DFT results

| compound | space group | method | average Bader volume of Hg [Å3] | average Bader volume of Ga [Å3] | average Bader volume of Br [Å3] |
|---|---|---|---|---|---|
| Hg₃GaBr | C2 | r2SCAN+rVV10 | 28.2 | 16.7 | 31.9 |